Computed values

* Na2HOBr (P21/m): DFT-r2SCAN (remark: doubtful) mh* (harmonic average over directions) 0.984 m₀
* In2Ga4Te5Se (Cm): rev-vdW-DF2 mh* (harmonic average over directions) 0.215 m₀